First-principles data

formula	space group	system	functional	scalar surface stress ½ Tr f (positive if tensile) [N/m]
Mn<sub>2</sub>NbSe<sub>6</sub>	C2/m, #12	(40-1) face, terminated by Se (out of MnSe) over Mn (out of MnSe) and Se	r2SCAN+rVV10	0.4
BaAg2Sn2	I4/mmm	(001) surface, ending in half a plane of Ba over Sn	DFT (r2SCAN)	0.0